{"compound": "CrTiSbO₆", "space_group": "P4₂nm, no. 102", "method": "r2SCAN+U and HSE06", "highest thickness-shear piezoelectric coupling K² [%]": 1.2, "max. e31,f (clamped film) [C/m²]": 0.60, "(e31,f²/ε)_max [GPa]": 2.2}
{"compound": "kesterite-type copper zinc silicon selenide", "method": "DFT-r2SCAN", "highest thickness-shear piezoelectric coupling K² [%]": 0.1, "max. e31,f (clamped film) [C/m²]": 0.07, "(e31,f²/ε)_max [GPa]": 0.05}
{"compound": "Cd₂Ge₂As₃P", "space_group": "C2, no. 5", "method": "r2SCAN+rVV10 and r2SCAN", "highest thickness-shear piezoelectric coupling K² [%]": 0.2, "max. e31,f (clamped film) [C/m²]": 0.16, "(e31,f²/ε)_max [GPa]": 0.2}
{"compound": "KPrSiS₄", "space_group": "P2₁, no. 4", "method": "r2SCAN+rVV10 and r2SCAN", "highest thickness-shear piezoelectric coupling K² [%]": 3.6, "max. e31,f (clamped film) [C/m²]": 0.30, "(e31,f²/ε)_max [GPa]": 1.1}